Within DD-PBE0 on HSE06 geometries, C on O's site next to interstitial H in alpha-quartz SiO2 (space group P3221) (charge 0, spin 1/2, about C1 symmetry, nucleus: O with 2 Si at 1.61 to 1.62 Å, 2.8 Å from the atom with the most spin) is found to have a ¹⁷O A_iso of -6.80 MHz, a ¹⁷O dipolar hyperfine coupling T (A∥ = a_iso + 2T) of -2.47 MHz, an electric quadrupole interaction constant eQV_zz/h of O-17 of -5.16 MHz and a Voronoi atomic spin population ρ of 0.015 electrons.
Within DD-PBE0 on HSE06 geometries, Ru on Hf's site in monoclinic HfO2 (space group P21/c) (charge -3, spin 1/2, about C1 symmetry, nucleus: O with 2 Hf at 1.93 to 1.94 Å, 3.13 Å from the atom with the most spin) (remark: this charge is never the stable one) is found to have a ¹⁷O A_iso of -2.63 MHz, a ¹⁷O dipolar hyperfine coupling T (A∥ = a_iso + 2T) of -0.92 MHz, an electric quadrupole interaction constant eQV_zz/h of O-17 of 1.31 MHz and a Voronoi atomic spin population ρ of 0.006 electrons.